{"formula": "cation–anion codoped Pca2₁ Hf0.5Zr0.5O2 (Sc on 3.12% of cation sites, H on 1.56% of anion sites)", "case": "stress-free cell, one SQS of composition Zr16Hf15ScO63H, uniform +P to -P reversal, polar ↔ spacer layers", "xc": "HSE06 on r²SCAN+rVV10 geometries", "remark": "not checked against measurements; may be too low, as this method's own top may lie elsewhere; another path to the same state is lower", "switching barrier [meV per formula unit]": 54.8}
{"formula": "cubic ZnTe", "case": "V_Zn, q = -2, without phonon-carrier scattering", "xc": "HSE06 (partly with r²SCAN force constants) + T-matrix and Boltzmann transport", "remark": "the same calculation in r2SCAN missed its lab check on dopants that give free carriers; the defect's scattering is probably a little low; a lower structure may have been missed; this charge state may not be the stable one", "threshold defect concentration (lowering the lattice thermal conductivity at 300 K by 10%) [cm⁻³]": 7.3e+18, "threshold defect concentration (lowering the lattice thermal conductivity at 300 K by 50%) [cm⁻³]": 9.9e+19}